DFT results

LaAgTi₂O₆ in No. 123
functional: DFT-PBE
remark: doubtful
CBM effective mass: 0.65 m0

HgZn3O4 in P3m1
functional: SevenNet-0 (machine-learned potential)
elastic modulus C44: 18.46 GPa
Poisson's ratio (Voigt–Reuss–Hill average): 0.397
longitudinal sound speed in the polycrystalline material: 4.606 km s⁻¹
transverse sound velocity vt of the polycrystalline aggregate: 1.906 km s⁻¹
Debye temperature (elastic): 268.4 K

RbAu₃Se₂ in No. 164, under biaxial strain of +3.6% in the (0001) plane
functional: DFT-PBEsol
CBM effective mass: 0.29 m0

BaCu in No. 194, (112̄0) biaxial strain, ε∥ = +3.6%, ε⊥ = 0
functional: PET-MAD-S 1.6 (machine-learned potential)
strain energy: 11.08 meV per atom
mean biaxial stress (tension positive): 1.269 GPa